crystal	symmetry	case	theory	remark	result
Ti5Si3	P63/mcm	one Cl atom captured by the Ti monovacancy, ground-state Ti vacancy site, 5 Ti around Cl, vacancy formation counted, Cl referenced to gas-phase Cl2, removed Ti to the element	r2SCAN+rVV10 on rescaled r2SCAN geometries	not checked against measurements; a site further from the vacancy may bind it more	solution energy E_sol excluding zero-point energy 0.99 eV; ZPE-corrected solution energy (ZPE from r2SCAN) 1.03 eV
short-circuited Pt/o-Hf0.5Zr0.5O2/Pt heterostructure (polar Pca2_1 phase, all layers (111)-oriented)	-	6 cation planes thick, ordered alloy, fcc Pt strained to fit the film, abrupt single-domain model, polarization counted from cubic fluorite, with Al in place of all the outermost cations and 1/2 O removed for each outermost cation at its top interface, polarized toward the top interface, planes counted from the interface that the polarization points away from	r2SCAN+rVV10	not checked against measurements; an electrode reconstructed	DOS(EF) of cation plane 1 0.031 per eV per cation; DOS(EF) of cation plane 2 0.0022 per eV per cation; DOS(EF) of cation plane 3 0.00012 per eV per cation; DOS(EF) of cation plane 4 0.00020 per eV per cation; DOS(EF) of cation plane 5 0.0053 per eV per cation; DOS(EF) of cation plane 6 0.011 per eV per cation